DFT results

When a free-standing (100) film of 6 cation layers cut from body-centred tetragonal (P42/mnm) GaN (indexed on a 5.5 × 5.5 × 3.2 Å cell, 2×1 cell, with 4 H2O taken up on each face per 35 Å² cell) is calculated with r²SCAN+rVV10 (remark: not checked against measurements), the diagonal component of the surface stress tensor along the 6.38 Å cell edge (tension positive) is -2.14 N/m, the surface stress in the in-plane direction orthogonal to the 6.38 Å edge of the surface cell (positive values tensile) is -1.47 N/m and the magnitude of the surface stress f$_{xy}$ (x along the 6.38 Å cell edge) is 0.08 N/m.